DFT results

At the MACE-MPA-0 (machine-learned potential) level, HfW2N3 [P-3m1] (remark: doubtful: it relaxed to a cell whose proportions differ from the given one's by over 8%; without LO-TO splitting) shows a highest-frequency Γ mode without LO–TO splitting of 514 cm-1.
According to PBEsol, ordered AlAs0.5Sb0.5 [P3m1] (-1% isotropic strain within the (0001) plane) (remark: without LO-TO splitting) has a highest-frequency Γ mode without LO–TO splitting of 359 cm-1.